compound	system	theory	net Bader charge on the adsorbate's original atoms [e]	Φ(with adsorbate) − Φ(without adsorbate) [eV]
XeF2 adsorbed on bare Ta(110)	coverage 0.81 per nm², reacted: split into Xe (unbound) and 2 × F (on Ta), 2 Xe-F bonds opened	r2SCAN+rVV10	-1.59	-0.40